With PET-OMat-S (machine-learned potential), we obtain for FeSi-type ruthenium monosilicide (space group P213, #198) (+1.5% uniaxial strain along [111]) a lowest optical-branch frequency at the BZ center (negative for an imaginary mode) of 132.6 cm⁻¹.
With DFT (PBE), we obtain for half-Heusler TiPtSn a lowest optical-branch frequency at the BZ center (negative for an imaginary mode) of 176.2 cm⁻¹, a mean electronic dielectric constant ε∞ of 20.64, a n∞ (orientational average) of 4.543 and a birefringence n∥ − n⊥ relative to the optic axis of 0.000.
Calculations on Cu2GeSiO6 (space group R3, #146) with MACE-MPA-0 (machine-learned potential) yield a lowest optical-branch frequency at the BZ center (negative for an imaginary mode) of 113.5 cm⁻¹.
Calculations on tiemannite (mercuric selenide) (+3% biaxial strain in the (001) plane) with DFT (PBE) yield a lowest optical-branch frequency at the BZ center (negative for an imaginary mode) of 104.5 cm⁻¹.
With PET-OMat-S (machine-learned potential), we obtain for TiCoAl2 (space group R-3m, #166) a lowest optical-branch frequency at the BZ center (negative for an imaginary mode) of 90.48 cm⁻¹.
Calculations on La4Zr3O12 (space group R-3, #148) with DFT (PBEsol) yield a lowest optical-branch frequency at the BZ center (negative for an imaginary mode) of 71.44 cm⁻¹.
Calculations on hexagonal WSi2 (space group P6222) (+2% biaxial strain in the (11-20) plane, other dimensions held) with PET-MAD-S 1.6 (machine-learned potential) yield a lowest optical-branch frequency at the BZ center (negative for an imaginary mode) of 140.5 cm⁻¹.
Calculations on PbSiGe2 (space group R3m, #160) with SevenNet-0 (machine-learned potential) (remark: doubtful: it relaxed to a cell whose proportions differ from the given one's by over 8%) yield a lowest optical-branch frequency at the BZ center (negative for an imaginary mode) of 42.21 cm⁻¹.
With DFT (PBE), we obtain for Ca2TiSnO6 (space group P4/mmm, #123) a lowest optical-branch frequency at the BZ center (negative for an imaginary mode) of -175.0 cm⁻¹.
With DFT (PBE), we obtain for GeSi3 (space group P3m1, #156) (-2% biaxial strain in the (10-10) plane) a lowest optical-branch frequency at the BZ center (negative for an imaginary mode) of 76.31 cm⁻¹.
With DFT (PBE), we obtain for AuCu3-type ScIn3 (space group Pm-3m) a lowest optical-branch frequency at the BZ center (negative for an imaginary mode) of 85.64 cm⁻¹.
Calculations on InTe (space group I4/mcm) (+3% biaxial strain in the (001) plane) with DFT (PBEsol) yield a lowest optical-branch frequency at the BZ center (negative for an imaginary mode) of -42.46 cm⁻¹.
With PET-OMAD-S (machine-learned potential), we obtain for Mo2TiN3 (space group P2/m, #10) a lowest optical-branch frequency at the BZ center (negative for an imaginary mode) of -255.0 cm⁻¹.
With MACE-MPA-0 (machine-learned potential), we obtain for TiPt2IrSi4 (space group Pm) a lowest optical-branch frequency at the BZ center (negative for an imaginary mode) of 63.94 cm⁻¹.
With SevenNet-0 (machine-learned potential), we obtain for LaYGa2O6 (space group P4/mmm) a lowest optical-branch frequency at the BZ center (negative for an imaginary mode) of -165.6 cm⁻¹.
With SevenNet-0 (machine-learned potential), we obtain for Sn2HfRuO6 (space group C2/m) a lowest optical-branch frequency at the BZ center (negative for an imaginary mode) of 66.90 cm⁻¹.